According to r2SCAN+D3(BJ), PoGa2Te4 in #87 has an enthalpy of formation of -0.3 eV per atom. According to DFT-PBEsol, AgGaCl3Br in #1 has a calculated band gap E_g of 3.0 eV. At the DFT-PBEsol level, Nb3B4 in #71 (-2.4% biaxial strain parallel to (100)) shows a lowest zone-center optical phonon frequency (negative if imaginary) of 202.6 cm⁻¹. At the r2SCAN+SOC level, W3TiC4 in #38 shows an enthalpy of formation of -0.2 eV per atom.